compound & system & method & remark & preferred charge state with E$_F$ at the top of the valence band of orthorhombic HfO$_2$ [e] & stable charge state with the Fermi level at the CBM of orthorhombic HfO$_2$ [e] \\
\hline
O interstitial (O_i) near the interface, o-HfO$_2$(100) on a-SiO$_2$ & interface 1, 0.5 Å into a-SiO$_2$, bonds to 1 Hf + 1 O (q = +1) and to 1 Hf + 1 Si (q = -2) & HSE06 hybrid DFT & one site in one model; shallow levels aren't counted & 1 & -2 \\